MgZnSSe (Pm), -1.6% biaxial strain in the (001) plane / LDA / strain energy per atom: 4.105 meV per atom / mean in-plane stress σ_∥ (positive = tensile): -1.848 GPa
Nb6V5Ni (Immm, No. 71) / HSE06 / volume: 15.3 Å³/atom
ordered MoSe0.25Te1.75 (P3m1, No. 156), biaxial ε_∥ = -2.4%, (0001) plane / r²SCAN+rVV10 / a-axis lattice constant: 3.431 Å / unit-cell parameter c: 28.49 Å / density: 7.752 g/cm³ / average nearest-neighbor distance ⟨d_NN⟩: 2.679 Å / smallest first-neighbour distance of tellurium: 2.703 Å / maximum distance from Te to its first-shell neighbors: 2.712 Å
Cs4Pb4I3Cl9 (Pm, No. 6), biaxial ε_∥ = +2%, (100) plane / PBEsol / directionally averaged hole effective mass (harmonic mean): 1.753 m_e / strain energy per atom: 1.580 meV per atom / mean in-plane stress σ_∥ (positive = tensile): 0.378 GPa
La4ScGa3O12 (P-1, No. 2), in the unit cell of La4AlGa3O12 / HSE06 / calculated bandgap energy: 6.20 eV
ZrPo (P63/mmc), +1.5% uniaxial strain along [1-100], other dimensions held / HSE06 / calculated bandgap energy: 0.00 eV
alpha′-CoFe / LDA / magnetization M: 2.15 μB per atom; vs experiment: saturation moment per atom 2.5 μB (ordered CsCl type, 298 K, atomically ordered, approximate value)
C10H8BrN3O2 (P21/m), +2% biaxial strain in the (001) plane / rVV10 / strain energy per atom: 0.825 meV per atom / mean in-plane stress σ_∥ (positive = tensile): 0.573 GPa